Crystal & Symmetry & Functional & Result \\
\hline
TaRuCoCu & F-43m & DFT-LDA & cell volume per atom 12.8 A^3/atom \\
Na3SbS2Se2 & Fmm2 & DFT (PBEsol) & formation energy -0.75 eV/atom \\
MgCdZn4Te6 & P3m1 & DFT (r2SCAN) & theoretical density 5.277 g/cm3; avg. NN distance r_NN 2.676 angstrom; lattice parameter along the a axis 4.398 angstrom; unit-cell edge length c 21.86 angstrom; ⟨d⟩ from the Te site to its 4 NNs 2.708 angstrom \\
Pt3SeS5 & R3 & r2SCAN+D3(BJ) & formation energy -0.51 eV/atom \\